Crystal & Case & Theory & Remark & Hydrogen/deuterium rate ratio of the back reaction at 125 °C & Hydrogen/deuterium rate ratio of the back reaction at 400 °C \\
\hline
near-interface Ge dangling bond backed by three Ge, GeO2 on Ge(001) & 1.5 Å into the Ge from interface 2, total charge 0, reaction: Ge• + HF → Ge-F + H & r²SCAN + harmonic transition-state theory & one path at one site in one model; the released atom ends up bonded, not free; more than one step, with one saddle converged; only H's modes are counted, with one too many at the saddle; no tunnelling; not checked against measurements & 0.8 & 0.9 \\
a Si dangling bond (backed by two O and one Si) near the interface of SiO2 on Si0.75Ge0.25(110) strained to Si & 1.4 Å into the amorphous SiO2 from interface 1, total charge +1, reaction: Si-H → bare Si + H in a nearby bond & r²SCAN + harmonic transition-state theory & one path at one site in one model; only H's modes are counted; no tunnelling; the same calculation in HSE06 missed its lab check & 2.1 & 1.7 \\
O vacancy near the amorphous SiO2/amorphous InGaZnO4 interface & 2.2 Å into the amorphous InGaZnO4 from interface 2, total charge 0, reaction: the O vacancy + H2 → 2 H on its cations & r²SCAN + harmonic transition-state theory & one path at one site in one model; an end point may not be fully relaxed; the products have a lower arrangement; only H's modes are counted; no tunnelling; not checked against measurements & 2.0 & 1.7 \\
Si4O5N2 on (001)-oriented Si & Si dangling bond (backed by three Si, a model of the Pb1 centre) near the interface, 1.0 Å into the Si from interface 2, total charge 0, reaction: Si• + H2O → Si-OH + H & r²SCAN + harmonic transition-state theory & one path at one site in one model; the bonds that change differ from those named; the released atom ends up bonded, not free; only H's modes are counted; no tunnelling; not checked against measurements & 2.2 & 1.7 \\